Simulation summary

At the HISS level, a Co dopant on a Zr site in monoclinic ZrO2 (P2_1/c, monoclinic) (net spin 4 μB at charge -1 and 3 μB at charge -2) (remark: the host also self-traps holes; such barriers missed their lab check, and real ones can be far lower) shows a non-radiative hole-capture barrier by Marcus theory, starting from charge state -2 of 0.34 eV.